First-principles data

When vacancy-ordered double perovskite Cs$_2$PtBr$_6$ (1 1 0) (15.0 Å thin film) is calculated with BLYP, the valence band maximum below the vacuum level is 6.12 eV. When bulk HfO2 (phase not stated) is measured, the band gap is 5.68 eV (approximate value). When rutile HfO$_2$ (1 0 0) (12.0 Å thin film) is calculated with TPSS, the calculated band-gap energy is 4.23 eV. When a sheet of TiSnS2Se2 [P2/m] (1 layer) is calculated with PET-OMat-S (machine-learned potential) (remark: doubtful: it includes the strain energy of another functional's geometry), the E$_{form}$ is -0.73 eV/atom. We ran PBE+D3(BJ) on Cs2NaAlCl6 [Fm-3m] and found that its calculated largest eigenvalue gap in the neighborhood of the Fermi level is 4.057 eV and its calculated energy gap between occupied and unoccupied states is 4.057 eV. When ordered Mg$_{0.5}$Cd$_{0.5}$S$_{0.5}$Se$_{0.5}$ [R3m] is calculated with MACE-MPA-0 (machine-learned potential), the mean atomic volume is 26.7 Å3/atom. When Co$_4$CuAg$_3$ [P$\bar{6}$m2] is calculated with optB86b-vdW, the density of electronic states g(E) within roughly 0.4 eV on either side of the Fermi level is 1.081 states/eV per atom, the spin polarization near E$_F$ is -70.71 % and the largest local magnetic moment (spin contribution) is 1.643 Bohr magnetons. When a two-dimensional structure of 2H-WTe$_2$ [P6$_3$/mmc] (1 layer thick) is calculated with HSE06@PBE, the valence band maximum below the vacuum level is 4.71 eV. When neutral antisite Pd on the Te sublattice in ordered PdTe$_{0.5}$Se$_{1.5}$ [P2$_1$] (pure-element reservoirs, 24-atom supercell) is calculated with PBE, the formation energy E$_f$ is 1.50 eV. When WMo$_2$ (0 0 1) [Cmcm] (4.4 Å thin film) is calculated with PBEsol, the workfunction is 4.56 eV. When the (111) surface of Li3As [Pm-3m] (11.4 Å film) is calculated with PBE (remark: doubtful: it includes the strain energy of another functional's geometry), the E$_{surf}$ is 0.45 J/m2. When ordered InSe$_{0.5}$S$_{0.5}$ [Pmn2$_1$] is calculated with r²SCAN+D3(BJ)-ATM, the transverse wave speed c$_T$ in a polycrystalline solid is 1.890 km/s and the Debye temperature from elastic constants is 211.7 K. When ordered In$_{0.75}$Al$_{0.25}$P$_{0.5}$As$_{0.5}$ [Cm] is calculated with PBEsol, the mean atomic volume is 25.2 Å3/atom.